Computed values

crystal & system & method & remark & E_TS − E(separated reactants) [eV] \\
\hline
bare TiN(100) slab & reaction [C4H9O3P]H* + MoO2Cl2 → [C4H9O3P]MoO2Cl* + HCl at a full inhibitor layer of butylphosphonic acid (bound by BuPO3H2 → PC4H10O3* + ½ H2; 5.6 per nm²), less one molecule per cell,, 1.78 nm² cell & rev-vdW-DF2//r2SCAN+rVV10 & not checked against measurements; the top may be a constrained point on the way into the layer & 0.22 \\